Compound & Symmetry & System & Method & Remark & Result \\
\hline
CaO$_3$Zr & Pm$\bar{3}$m & at the lattice parameters of CaGeO$_3$ & DFT-LDA & - & lowest zone-centre optic mode frequency (negative when imaginary) -400.8 1/cm \\
ordered CuBS$_{1.5}$Se$_{0.5}$ & C2 & +1% equibiaxial strain in (001) & DFT (PBEsol) & - & lowest zone-centre optic mode frequency (negative when imaginary) 89.42 1/cm; mean electronic dielectric constant ε$_∞$ 9.015; long-wavelength refractive index n$_∞$ averaged over polarisation directions 3.002 \\
hexagonal GeSb4Te7 & P-3m1 & - & DFT-LDA & - & lowest zone-centre optic mode frequency (negative when imaginary) 21.28 1/cm \\
CGe$_3$Pb$_4$ & P$\bar{4}$m2 & - & r2SCAN meta-GGA & metallic, and in good metals electrons carry most of the heat; the lattice part leaves out scattering by electrons, so may be too high & lowest zone-centre optic mode frequency (negative when imaginary) 27.67 1/cm; average lattice thermal conductivity at room temperature 6.113 W m⁻¹ K⁻¹; 300 K lattice thermal conductivity (LTC) transverse to the c axis 6.664 W m⁻¹ K⁻¹; lattice thermal conductivity κ$_L$ along c at room temperature 5.012 W m⁻¹ K⁻¹; mean κ$_{lat}$ of the monoisotopic crystal at room temperature 6.214 W m⁻¹ K⁻¹ \\
BiHf$_2$KO$_6$ & P4mm & - & DFT (PBEsol) & - & lowest zone-centre optic mode frequency (negative when imaginary) -61.49 1/cm \\
BIn$_3$P$_4$ & R3m & - & DFT (PBEsol) & - & lowest zone-centre optic mode frequency (negative when imaginary) 42.15 1/cm \\
InGa4P3As2 & R3m & +1% uniaxial strain along [11-20] & SevenNet-0+D3(BJ) (machine-learned potential) & - & lowest zone-centre optic mode frequency (negative when imaginary) 38.64 1/cm \\
linzhiite (FeSi$_2$) & - & - & HSEsol & - & lowest zone-centre optic mode frequency (negative when imaginary) 236.3 1/cm \\
HfGe2 & Cmcm & - & r2SCAN meta-GGA & - & lowest zone-centre optic mode frequency (negative when imaginary) 77.59 1/cm \\
C$_3$IN & P2$_1$/m & - & HSE06+D3 & - & lowest zone-centre optic mode frequency (negative when imaginary) 21.93 1/cm \\
N$_5$Ta$_2$VZr$_2$ & P$\bar{6}$m2 & - & DFT (PBEsol) & - & lowest zone-centre optic mode frequency (negative when imaginary) 76.15 1/cm; phonon-limited in-plane resistivity ρ$_{ab}$ at room temperature 26.04 μΩ·cm; e-ph resistivity at room temperature (I ∥ c) 117.8 μΩ·cm; EPC constant λ 0.356; mean free path l$_e$ of conduction electrons at room temperature 5.214 nm \\
ordered Ti$_{0.5}$Hf$_{0.5}$S$_{1.5}$Se$_{0.5}$ & P3m1 & - & r2SCAN+rVV10 & - & lowest zone-centre optic mode frequency (negative when imaginary) 26.96 1/cm \\
CoB2 & Pmmn & - & PET-OMat-S (machine-learned potential) & - & lowest zone-centre optic mode frequency (negative when imaginary) 196.3 1/cm \\
N & C2/c & pressurized to 6 GPa & HSE06+D3(BJ) & - & lowest zone-centre optic mode frequency (negative when imaginary) 107.2 1/cm \\
Cu$_2$PbSb$_2$Sr & P$\bar{3}$m1 & - & HSE06 hybrid DFT & - & lowest zone-centre optic mode frequency (negative when imaginary) 41.42 1/cm \\
InSnZr & Cmcm & - & DFT (PBEsol) & - & lowest zone-centre optic mode frequency (negative when imaginary) 66.40 1/cm \\